First-principles data

1. bare (111)-oriented Rh, loss peak (mostly the symmetric C-H stretch of CH3 bonded to Al) in the infrared difference spectrum (after less before, reacting groups only, field normal to the surface, 20 cm-1 line width) of the step Cl* + AlMe2* → AlMe2Cl (earlier: AlMe2Cl monomer dissociates at its bond to Cl), 1.0 nm² cell: r2SCAN+rVV10 (remark: not checked against measurements; the product may have lower forms) magnitude of the negative IR difference peak per cell, as the intensity of one line of equal height 5.8 km/mol